trigonal CdGeN₂ [P3m1, #156] / WC (remark: doubtful: it includes the strain energy of another functional's geometry) / E_f: 0.12 eV/atom